DFT results

DFT-r2SCAN run on Ca2GaGeN (P21/m), at 600 K finished: median phonon group velocity (heat-carrying modes, minimum-κ direction) = 2.0 km s⁻¹, median lifetime of heat-carrying phonons along the direction of lowest thermal conductivity = 9.3 ps
DFT-r2SCAN run on orthorhombic BaCr2S4 (Pmmn), at T = 300 K finished: median speed of heat-carrying phonons along the highest-κ direction = 2.3 km s⁻¹, median relaxation time of heat-carrying phonons along the highest-κ direction = 8.9 ps
r2SCAN+U run on O'3-sodium nickelate (C2/m), at T = 300 K finished: median phonon group velocity (heat-carrying modes, minimum-κ direction) = 2.4 km s⁻¹, median lifetime of heat-carrying phonons along the direction of lowest thermal conductivity = 8.5 ps
DFT-r2SCAN run on monoclinic PdNb2O6 (C2/c), at T = 300 K finished: median speed of heat-carrying phonons along the highest-κ direction = 2.6 km s⁻¹, median relaxation time of heat-carrying phonons along the highest-κ direction = 8.1 ps
DFT-r2SCAN run on Li2TaNbO4 (P-6m2), at 300 K finished: median speed of heat-carrying phonons along the highest-κ direction = 3.3 km s⁻¹, median relaxation time of heat-carrying phonons along the highest-κ direction = 5.9 ps
r2SCAN+rVV10 run on monoclinic Ba2CaGa2P4 (C2/m), at T = 300 K finished: median speed of heat-carrying phonons along the highest-κ direction = 1.6 km s⁻¹, median relaxation time of heat-carrying phonons along the highest-κ direction = 9.0 ps
DFT-r2SCAN run on monoclinic CaPO3 (P21/c), at T = 300 K finished: median phonon group velocity (heat-carrying modes, minimum-κ direction) = 1.9 km s⁻¹, median lifetime of heat-carrying phonons along the direction of lowest thermal conductivity = 11 ps
r2SCAN+rVV10 run on orthorhombic indium oxide chloride (Pmmn), at T = 300 K finished: median phonon group velocity (heat-carrying modes, minimum-κ direction) = 1.2 km s⁻¹, median lifetime of heat-carrying phonons along the direction of lowest thermal conductivity = 47 ps
DFT-r2SCAN run on monoclinic silver indium tungsten oxide (C2/c), at T = 600 K finished: median phonon group velocity (heat-carrying modes, minimum-κ direction) = 1.6 km s⁻¹, median lifetime of heat-carrying phonons along the direction of lowest thermal conductivity = 5.2 ps
DFT-r2SCAN run on 413 MAX phase AlTi4N3, at T = 600 K finished: median phonon group velocity (heat-carrying modes, minimum-κ direction) = 3.2 km s⁻¹, median lifetime of heat-carrying phonons along the direction of lowest thermal conductivity = 7.4 ps
r2SCAN+rVV10 run on orthorhombic CsDyCdSe3 (Cmcm), at T = 600 K finished: median phonon group velocity (heat-carrying modes, minimum-κ direction) = 0.83 km s⁻¹, median lifetime of heat-carrying phonons along the direction of lowest thermal conductivity = 6.1 ps
r2SCAN+U run on CsV(SO4)2 (P-3), at 600 K finished: median speed of heat-carrying phonons along the highest-κ direction = 2.0 km s⁻¹, median relaxation time of heat-carrying phonons along the highest-κ direction = 0.77 ps
r2SCAN+rVV10 run on hexagonal Ca3Sn2S7 (P63), at T = 300 K finished: median phonon group velocity (heat-carrying modes, minimum-κ direction) = 1.7 km s⁻¹, median lifetime of heat-carrying phonons along the direction of lowest thermal conductivity = 29 ps
r2SCAN+rVV10 run on triclinic titanium iodate (P-1), at T = 300 K finished: median speed of heat-carrying phonons along the highest-κ direction = 2.0 km s⁻¹, median relaxation time of heat-carrying phonons along the highest-κ direction = 2.4 ps
r2SCAN+rVV10 run on hexagonal ordered W0.75Mo0.25SeS (P-6m2), at T = 300 K finished: median phonon group velocity (heat-carrying modes, minimum-κ direction) = 1.4 km s⁻¹, median lifetime of heat-carrying phonons along the direction of lowest thermal conductivity = 100 ps
r2SCAN+U run on monoclinic Cu2NiSiO5 (C2/m), at T = 300 K finished: median phonon group velocity (heat-carrying modes, minimum-κ direction) = 2.3 km s⁻¹, median lifetime of heat-carrying phonons along the direction of lowest thermal conductivity = 17 ps
r2SCAN+rVV10 run on orthorhombic Ba2CrS3 (Pnma), at T = 300 K finished: median phonon group velocity (heat-carrying modes, minimum-κ direction) = 1.6 km s⁻¹, median lifetime of heat-carrying phonons along the direction of lowest thermal conductivity = 16 ps
r2SCAN+U+rVV10 run on monoclinic oxovanadium(IV) hydroxide (C2/c), at T = 600 K finished: median phonon group velocity (heat-carrying modes, minimum-κ direction) = 2.4 km s⁻¹, median lifetime of heat-carrying phonons along the direction of lowest thermal conductivity = 4.5 ps
DFT-r2SCAN run on monoclinic MnRh2Te2Se2 (C2/m), at T = 300 K finished: median speed of heat-carrying phonons along the highest-κ direction = 1.6 km s⁻¹, median relaxation time of heat-carrying phonons along the highest-κ direction = 6.8 ps
DFT-r2SCAN run on trigonal K2PtC2 (P-3m1), at T = 300 K finished: median speed of heat-carrying phonons along the highest-κ direction = 6.1 km s⁻¹, median relaxation time of heat-carrying phonons along the highest-κ direction = 8.1 ps
r2SCAN+U+rVV10 run on molysite (iron(III) chloride), at T = 300 K finished: median phonon group velocity (heat-carrying modes, minimum-κ direction) = 1.6 km s⁻¹, median lifetime of heat-carrying phonons along the direction of lowest thermal conductivity = 11 ps
DFT-r2SCAN run on monoclinic AgZnPdF6 (C2/c), at T = 300 K finished: median phonon group velocity (heat-carrying modes, minimum-κ direction) = 1.0 km s⁻¹, median lifetime of heat-carrying phonons along the direction of lowest thermal conductivity = 4.3 ps
DFT-r2SCAN run on tetragonal lanthanum iron arsenide oxide, at T = 600 K finished: median speed of heat-carrying phonons along the highest-κ direction = 2.0 km s⁻¹, median relaxation time of heat-carrying phonons along the highest-κ direction = 6.5 ps
DFT-r2SCAN run on MgTeO4 (Cmmm), at 600 K finished: median phonon group velocity (heat-carrying modes, minimum-κ direction) = 2.3 km s⁻¹, median lifetime of heat-carrying phonons along the direction of lowest thermal conductivity = 6.4 ps